First-principles data

Rh(EtCp)(cod) adsorbed on Rh(111) precovered with 5.7 CO per nm², 1.57 nm² cell, cod: 1,5-cyclooctadiene; rev-vdW-DF2 (remark: this method missed its lab check on clean surfaces); chemisorption or physisorption energy (negative if bound) -2.59 eV; adsorption energy penalty vs. the clean surface (positive = weaker binding) -1.02 eV
N2O on N(CH3)2-precovered Mo(110) (4.5 N(CH3)2/nm²), 1.12 nm² surface supercell; rev-vdW-DF2 (remark: this method missed its lab check on clean surfaces; an adsorbed state may be short-lived; it may split as it lands); chemisorption or physisorption energy (negative if bound) -2.27 eV
Ru(CO)5 on CO-precovered Ru(0001) (7.5 CO/nm²), 1.59 nm² surface supercell; r2SCAN+rVV10//rev-vdW-DF2 (remark: the same calculation in rev-vdW-DF2 missed its lab check on clean surfaces; a ligand is bound by another atom than usual; an adsorbed state may be short-lived); chemisorption or physisorption energy (negative if bound) -4.39 eV